First-principles data

Calculations on a (100) slab of ScRhPtSn (space group I-4m2) (6.3-Å-thick slab) with PBEsol yield a computed E$_g$ of 0.00 eV. With HISS, we obtain for the (101) surface of Lu2MoO6 (space group I-42m) (7.7 Å film) an electron affinity χ of 2.55 eV. Calculations on a slab cut parallel to the (010) plane of Ta$_3$Mo$_2$Rh (~13 Å thick ({110} of the parent cubic lattice), outermost Mo replaced by Mn) with PBEsol yield an avg. NN distance r$_{NN}$ of 2.626 Å, an out-of-plane distance between the outermost atoms of 11.00 Å and a substituent–host nearest-neighbor distance in the film of 2.456 Å. Calculations on SrMgAu$_2$Zn$_2$ (space group P-3m1) with PET-OMAD-S (machine-learned potential) yield a softest optical mode frequency at q = 0 (negative if unstable) of 54.47 cm^-1. With PBEsol, we obtain for a Cu substitutional on Mg ($\mathrm{Cu_{Mg}}$) (next to 2 S and 2 Te) in Mg$_3$Zn$_3$S$_2$Te$_4$ (space group P1) (1 out of 9) (remark: doubtful: the moment doesn't fit the electron count, so bands are partly filled on this k-mesh) a total magnetic moment per cell of 0.884 Bohr magnetons and a highest spin magnetic moment among all atomic sites of 0.162 Bohr magnetons. Calculations on ordered GaTe$_{0.375}$Se$_{0.625}$ (space group P3m1) with MACE-MPA-0+D3(BJ) (machine-learned potential) yield a C$_{44}$ of 13.49 GPa and a ν (Hill average) of 0.257. With PBEsol, we obtain for MgAg$_2$SnTe$_2$Se$_2$ (space group Fmm2) an excess enthalpy over a mechanical mixture of I-42m MgAg$_2$SnTe$_4$ and I-42m MgAg$_2$SnSe$_4$ of 10.70 meV/atom. Calculations on the neutral Se self-interstitial ($\mathrm{Se_{i}}$) in BeZnSe$_2$ (space group Cm) (vs. pure elements, 32 atoms/cell) with HSE06 (remark: doubtful: it includes the strain energy of another functional's geometry) yield an energy of formation of 2.59 eV.